DFT results

triclinic C₁₂H₉BrN₂O in P1̄ was studied in r2SCAN+rVV10, where its electron density of states mass equals 4.0 m_e, its effective density of conduction states at 300 K equals 2e+20 per cm³, its distance to the next conduction band equals 0.08 eV, its hole mass equals 3.2 m_e, its hole density of states mass equals 6.1 m_e and its effective density of valence states at 300 K equals 3.8e+20 per cm³.

Y4Pt3Cu in Pmm2 was studied in r2SCAN, where its resistivity times mean free path along worst axis equals 31.9 ×10⁻¹⁶ Ω m².

ScPSe in P4/nmm was studied in r2SCAN, where its colour CIELAB (L*) equals 70, its colour CIELAB (a*) equals 4, its colour CIELAB (b*) equals -5 and its colour CIELAB (C*) equals 6.

orthorhombic Mg1 Pt1 Zn1 in Cmcm was studied in r2SCAN, where its field gradient Vzz (Mg) equals 1.12 ×10²¹ V/m², its field gradient's asymmetry (Mg) equals 0.64, its quadrupole coupling size (Mg) equals 5.40 MHz, its highest NQR line (Mg) equals 1.52 MHz, its field gradient Vzz (Zn) equals 10.9 ×10²¹ V/m² and its field gradient's asymmetry (Zn) equals 0.26.

monoclinic Be1 H4 Li1 Rb1 in P2₁/m was studied in r2SCAN shifted to the HSE06 gap, where its refractive index at 589 nm (at 36° from a) equals 1.69, its refractive index at 589 nm (at 51° from c) equals 1.70 and its refractive index at 589 nm (along b) equals 1.72.

Within r2SCAN, orthorhombic Hf5 In1 Ru6 in Immm is found to have a states at Fermi level with spin-orbit coupling of 0.23 per eV per atom.

rhombohedral Ba6 O15 Rh5 in R32 was studied in r2SCAN, where its electron mass (in the ab plane) equals 31 m_e and its electron mass (along c) equals 14 m_e.

tetragonal In1 Pd12 Y3 in P4/mmm was studied in r2SCAN, where its interband ε2 (0.5 eV) equals 64, its interband ε2 (0.75 eV) equals 24, its interband ε2 (1 eV) equals 17, its interband ε2 (1.25 eV) equals 12, its interband ε2 (1.5 eV) equals 14 and its interband ε2 (2 eV) equals 21.